Formula, Space group, System, Theory, Result
Ta2NbC3, I4/mmm, "neutral Nb-on-Ta antisite, 30-atom cell", DFT-PBE, mean outward shift of the defect site's first shell of neighbours 0.015 Å; largest shift of a host atom 0.020 Å
rhombohedral nickel selenide (NiSe), No. 160, "(11-20) surface plane, 19.7 Å thick film", DFT-PBE, density of states within about 0.2 eV of the Fermi level 0.523 states/eV per atom